Calculations on trigonal Pd-Cu-Ga compound Pd7Cu4Ga [P-3m1, no. 164] with rev-vdW-DF2 yield a density of states within about 0.4 eV of the Fermi energy of 0.629 states/eV per atom.
Calculations on a neutral vacancy on the W sublattice (site 2 of 2) in orthorhombic vanadium tungsten silicide (VW4Si10) [Fmmm, no. 69] (45-atom host supercell) with r2SCAN meta-GGA yield a density of states within about 0.4 eV of the Fermi energy of 0.243 states/eV per atom.
With r2SCAN+D3(BJ), we obtain for a Ta-on-Mo substitution (next to 6 S) in orthorhombic Mo3ReS6Se2 [Imm2, no. 44] (1 in every 6 substituted) a density of states within about 0.4 eV of the Fermi energy of 0.147 states/eV per atom.
Calculations on a Sn-on-Ni substitution in hexagonal tantalum nickel sulfide (Ta3NiS6) [P6322, no. 182] (1 in every 4 substituted) with vdW-DF2 yield a density of states within about 0.4 eV of the Fermi energy of 0.442 states/eV per atom, a spin polarisation in the vicinity of the Fermi level of 3.39 %, a total magnetization of the cell of 4.032 μ_B and a largest single-site spin moment (m_max) of 0.718 μ_B.
Calculations on an Au-on-Pt substitution (8-fold site) in tetragonal yttrium hafnium platinum silicide (Y2HfPt3Si4) [P-4m2, no. 115] (1 in every 9 substituted) with HISS yield a density of states within about 0.4 eV of the Fermi energy of 0.218 states/eV per atom.
With r2SCAN-L, we obtain for a neutral native Rh interstitial in tetragonal yttrium rhodium arsenide (YRh2As2) [P4/nmm, no. 129] (30-atom host supercell) a density of states within about 0.4 eV of the Fermi energy of 0.545 states/eV per atom.
Calculations on a neutral vacancy on the Mo sublattice in cubic V-Mo compound V3Mo [Fm-3m, no. 225] (32-atom host supercell) with mBEEF yield a density of states within about 0.4 eV of the Fermi energy of 1.364 states/eV per atom.
With SCAN+rVV10, we obtain for a Sr-on-Sc substitution in AlB2-type scandium diboride (1 in every 8 substituted) a density of states within about 0.4 eV of the Fermi energy of 0.283 states/eV per atom.
With DFT (PBEsol), we obtain for a neutral Sc-on-Ru antisite in tetragonal Sc-Ru-Ga compound ScRu2Ga2 [P4/mbm, no. 127] (30-atom host supercell) a density of states within about 0.4 eV of the Fermi energy of 0.523 states/eV per atom.
With HISS, we obtain for cubic Ca-La-Pd-Cu compound CaLaPdCu [F-43m, no. 216] a density of states within about 0.4 eV of the Fermi energy of 0.533 states/eV per atom.
Calculations on a neutral vacancy on the Ag sublattice (9-fold site) in triclinic Ca-Ag-Al compound Ca3Ag4Al7 [P-1, no. 2] (28-atom host supercell) with HSE06 hybrid DFT yield a density of states within about 0.4 eV of the Fermi energy of 0.303 states/eV per atom.
With r2SCAN meta-GGA, we obtain for a neutral B interstitial in BaRh2B2 [I4/mmm] (25-atom cell) a density of states within about 0.4 eV of the Fermi energy of 0.325 states/eV per atom.